Within r2SCAN, hexagonal Ti (titanium) (P6/mmm, no. 191) is found to have a cell length a of 4.568 Å, a cell parameter along the c axis of 2.824 Å, a density ρ of 4.672 g/cm³ and an average distance from each atom to its closest neighbor of 2.700 Å. Experimentally, it has a = 4.625, c = 2.813 Å (ω, hP2, metastable, decompressed). Experimentally, Ti (α, hexagonal, P63/mmc) has a density of 4.5 g/cm³.